First-principles data

When a neutral S self-interstitial (S_i) in Zn2Cd5STe6 in P1 (28-atom supercell) is calculated with r2SCAN, the maximum host-atom displacement Δr_max is 0.958 Å.